{"compound": "Mg2Y3Au3Zn", "space_group": "Amm2", "system": "(010) surface, 6.5 Å film", "method": "BEEF-vdW", "density of states within about 0.2 eV of the Fermi energy [states/eV per atom]": 0.991}
{"compound": "UAu2", "space_group": "P6/mmm", "system": "(10-10) slab, 4.1 Å thin film", "method": "rVV10", "remark": "not the ground state", "density of states within about 0.2 eV of the Fermi energy [states/eV per atom]": 1.785, "spin polarisation near the Fermi level [%]": 74.49, "largest single-site spin moment (m_max) [Bohr magnetons]": 2.763}
{"compound": "ScZrRuIr", "space_group": "F-43m", "method": "OFR2", "density of states within about 0.2 eV of the Fermi energy [states/eV per atom]": 0.266}
{"compound": "Fe5GaAl4", "space_group": "P4/mmm", "system": "(110) surface, 8.1 Å film", "method": "DFT-PBEsol", "density of states within about 0.2 eV of the Fermi energy [states/eV per atom]": 0.928, "spin polarisation near the Fermi level [%]": -57.31, "largest single-site spin moment (m_max) [Bohr magnetons]": 2.042}